DFT results

defect chalcopyrite ZnGa2S4 in I-4, holes by HSE06+SOC → Seebeck coefficient at 900 K and a carrier concentration of 1e+18 cm⁻³ 782 μV/K, Seebeck coefficient at 900 K and a carrier concentration of 1e+19 cm⁻³ 584 μV/K, Seebeck coefficient at 900 K and a carrier concentration of 1e+20 cm⁻³ 386 μV/K, Seebeck coefficient at 900 K and a carrier concentration of 1e+21 cm⁻³ 197 μV/K
MgCdS₂ in R3m, electron carriers by r2SCAN+SOC → Seebeck coefficient at 900 K and a carrier concentration of 1e+18 cm⁻³ -447 μV/K, Seebeck coefficient at 900 K and a carrier concentration of 1e+19 cm⁻³ -254 μV/K, Seebeck coefficient at 900 K and a carrier concentration of 1e+20 cm⁻³ -97 μV/K
Sc₂(SeO₃)₂(SeO₄) in P2₁/c, holes by r2SCAN+SOC (remark: The holes are so heavy that they may hop rather than move in bands, which the calculation assumes) → Seebeck coefficient at 900 K and a carrier concentration of 1e+18 cm⁻³ 778 μV/K, Seebeck coefficient at 900 K and a carrier concentration of 1e+19 cm⁻³ 579 μV/K, Seebeck coefficient at 900 K and a carrier concentration of 1e+20 cm⁻³ 381 μV/K, Seebeck coefficient at 900 K and a carrier concentration of 1e+21 cm⁻³ 181 μV/K
Ge₂Sb₂Se₅ in P-3m1, holes by HSE06+SOC → Seebeck coefficient at 900 K and a carrier concentration of 1e+18 cm⁻³ -25 μV/K, Seebeck coefficient at 900 K and a carrier concentration of 1e+19 cm⁻³ -21 μV/K, Seebeck coefficient at 900 K and a carrier concentration of 1e+20 cm⁻³ 12 μV/K, Seebeck coefficient at 900 K and a carrier concentration of 1e+21 cm⁻³ 36 μV/K